Simulation summary

* Ge dangling bond back-bonded to three Ge atoms near the GeO2/Ge(111) interface, 1.0 Å into the Ge from interface 1, total charge 0, reaction: Ge• + H2 → Ge-H + H: LC-ωPBE (remark: one path at one site in one model; the released atom ends up bonded, not free; may include a change elsewhere in the stack; the reactants have a lower arrangement; not checked against measurements) barrier for the forward reaction 1.37 eV, reaction energy, ΔE -0.25 eV